Relaxed structures from a DFT study of the gas-phase silylation NbBr5 + Si2Cl6 → Nb(SiCl3)Br4 + SiBrCl3

They can include metastable forms and fragments. Learned potentials proposed many of the starting structures.

A free molecule (4 Br, 3 Cl, 1 Nb and 1 Si atoms, singlet), relaxed in ωB97X-D3(BJ):
9
pbc="F F F"
Nb 0.347 -0.226 -1.101
Br -1.146 0.263 -2.928
Br 1.199 2.027 -0.783
Br 2.427 -1.145 -1.818
Br -0.631 -2.356 -0.465
Cl 0.602 1.658 2.517
Si -0.205 0.186 1.371
Cl -0.636 -1.268 2.725
Cl -1.958 0.86 0.48

The products' complex (5 Br, 6 Cl, 1 Nb and 2 Si atoms, singlet), relaxed in ωB97X-D3(BJ):
14
pbc="F F F"
Nb -2.006 -0.029 -0.541
Br -1.764 2.36 -0.912
Br -1.38 -2.376 -0.617
Br -1.993 0.11 1.843
Br 1.427 -1.995 1.878
Br -4.26 -0.255 -1.36
Cl -1.435 -0.255 -3.432
Si 0.075 0.062 -2.033
Cl 1.09 1.735 -2.596
Cl 1.487 -1.397 -2.133
Si 2.045 0.028 2.369
Cl 1.557 1.271 0.844
Cl 1.115 0.65 4.047
Cl 4.042 0.093 2.643

The products' complex (5 Br, 6 Cl, 1 Nb and 2 Si atoms, singlet), relaxed in ωB97X-D3(BJ):
14
pbc="F F F"
Nb -0.146 1.714 1.122
Br 0.879 -0.777 -1.861
Br -1.062 -0.063 2.503
Br 0.234 2.986 -0.914
Br 2.127 1.019 1.385
Br -0.571 3.566 2.601
Cl 3.762 -1.951 -0.424
Si 1.838 -2.428 -0.796
Cl 0.866 -2.758 0.936
Cl 1.765 -4.081 -1.948
Si -1.888 0.701 -0.459
Cl -2.08 1.069 -2.453
Cl -2.721 -1.141 -0.242
Cl -3.004 2.145 0.55
